compound & space group & method & exfoliation energy [meV/Å²] \\
\hline
triclinic MnSb$_2$F$_{12}$ & #2 & r²SCAN+rVV10 & 18.0 \\